{"formula": "monoclinic Zn3ZrO5", "sg": "Pc", "case": "spin polarization neglected", "xc": "r2SCAN", "formation energy [eV/atom]": -2.29}
{"formula": "tetragonal Fe4Pd", "sg": "I4/mmm", "xc": "r2SCAN", "formation energy [eV/atom]": -0.04}
{"formula": "orthorhombic Cu2NiWS5", "sg": "Ibam", "xc": "HSE06+D3", "formation energy [eV/atom]": -0.38}
{"formula": "hexagonal Ni3Ta7O19", "sg": "P6_3/m", "xc": "r2SCAN", "formation energy [eV/atom]": -2.62}